First-principles data

Calculations on SrPbMn2Cl8 (I-4m2, tetragonal) with r2SCAN+U+rVV10 yield a mean Bader basin volume (Sr) of 18.4 Å³, a mean Bader basin volume (Pb) of 23.0 Å³, a mean Bader basin volume (Mn) of 14.5 Å³ and a mean Bader basin volume (Cl) of 34.6 Å³.
With r2SCAN, we obtain for Y6Zn2Bi (Immm, orthorhombic) a mean Bader basin volume (Y) of 23.4 Å³, a mean Bader basin volume (Zn) of 32.3 Å³ and a mean Bader basin volume (Bi) of 47.9 Å³.